Simulation summary

At the r2SCAN+rVV10 level, rhombohedral KTlGa₂Br₈ (space group R-3) shows an average volume of potassium atoms by Bader partitioning of 22.9 Å³, an average volume of thallium atoms by Bader partitioning of 34.9 Å³, an average volume of gallium atoms by Bader partitioning of 12.5 Å³ and an average volume of bromine atoms by Bader partitioning of 39.4 Å³.
At the r2SCAN meta-GGA level, tetragonal NiRh₆Pt (space group P4/mmm) shows a magnitude of the Ni spin magnetic moment with spin-orbit coupling of 1.04 Bohr magnetons, a magnitude of the Pt spin magnetic moment with spin-orbit coupling of 0.21 Bohr magnetons and a total spin magnetization with SOC of 3.44 μB per formula unit.
At the r2SCAN+rVV10 level, cubic Ag₃VSe₄ (space group P-43m) shows an energy offset between the first and second valence bands of 0.00 eV.
According to r2SCAN+rVV10, MnSe (space group P4/nmm) has a nearest-neighbour Mn–Se distance of 2.53 Å.
According to r2SCAN+rVV10, triclinic C₈H₈Cl₂CuNO₂ (space group P-1) has a nearest-neighbour H–O distance of 1.02 Å, a nearest-neighbour N–H distance of 1.03 Å, a nearest-neighbour H–C distance of 1.08 Å, a nearest-neighbour C–O distance of 1.23 Å, a nearest-neighbour N–C distance of 1.34 Å and a nearest-neighbour Cu–C distance of 2.03 Å.
According to r2SCAN meta-GGA, SrAu10Zn2 (space group Fmmm) has a lightness in the CIE L*a*b* color space of 88, a CIE a* of -2, a b* (CIELAB color) of 12 and a chroma in the CIE L*a*b* colour space of 12.
According to r2SCAN+rVV10 shifted to the HSE06 gap, monoclinic Cu₂MnSnTe₃S (space group Cm) has a static refractive index n(0) of 3.33, a clamped-ion dielectric permittivity ε(∞) of 11.1, a refractive index at 589 nm of 3.23, a long-wavelength Δn of 0.309, a Δn at 589 nm of 0.330 and an absorption threshold for vertical transitions at α = 1 μm⁻¹ of 0.91 eV.
At the r2SCAN shifted to the HSE06 gap level, Sr2P7Br (space group P213) shows an absorption threshold for vertical transitions at α = 10 μm⁻¹ of 3.08 eV, an α_dir(589 nm) of 0.00 per μm and an ideal PCE at 0.5 μm absorber thickness (direct transitions only) of 5.7 %.
At the r2SCAN+U level, trigonal Fr₃Ce(PO₄)₂ (space group P-3m1) shows an electron DOS effective mass of 14 m_0, a N_c at room temperature of 1.4e+21 cm⁻³, an energy separation to the next conduction band of the same spin of 0.00 eV, an energy of the opposite-spin conduction band minimum above the CBM of 0.56 eV, a hole DOS mass m_dh of 25 m_0 and an effective DOS N_v (T = 300 K) of 3.1e+21 cm⁻³.
At the r2SCAN meta-GGA level, hexagonal Sc₆Sb₂P (space group P-62m) shows a nearest-neighbour Sc–P distance of 2.68 Å and a nearest-neighbour Sc–Sb distance of 2.93 Å.
According to r2SCAN+rVV10, triclinic C₂₂H₁₆Cl₂CuN₈O₈ (space group P-1) has a depth of the opposite-spin VBM below the overall VBM of 0.02 eV and an opposite-spin conduction band edge above the CBM of 0.64 eV.
At the r2SCAN meta-GGA level, hexagonal SrMgSn (space group P-62m) shows a wavelength of the reflectance dip of 410 nm and a reflectivity at the dip of 53 %.